Calculated properties

Task: estimate the DFT (r2SCAN) result for an O atom (of a hydroxyl; neighbours Zn at 1.96 Å (which has 4 O), Zn at 1.97 Å (4 O), In at 2.46 Å (5 O); H at 0.973 Å; 0.97 Å from the defect) at interstitial H (charge -1; as a hydroxyl; nearest metals Zn at 2.3 Å, Zn at 2.4 Å, Zn at 2.7 Å, In at 2.7 Å and In at 3.0 Å) in amorphous indium zinc oxide with an atomic In:Zn ratio of 2:1 (remark: such values missed their lab check; a learned potential made the glass; it may ionize in a larger cell; metals trap two of the electrons, and in HSE06 such forms are almost never as stable as charge +1).
Answer: NQCC C_Q for ¹⁷O -6.19 MHz and quadrupole asymmetry parameter η 0.26

Q: What does HSE06 on r2SCAN geometries give for an O atom (bonded to 3 In and 1 Ga; 3.55 Å from the defect) at an O vacancy (charge 0; the missing O was bonded to 3 In and 1 Ga; nearest metals Ga at 1.6 Å, In at 2.0 Å, In at 2.3 Å, In at 2.7 Å and Ga at 3.4 Å) in amorphous indium gallium oxide with an atomic In:Ga ratio of 3:1 (remark: such values missed their lab check; a learned potential made the glass; it may ionize in a larger cell)?
A: The NQCC C_Q for ¹⁷O is -3.25 MHz.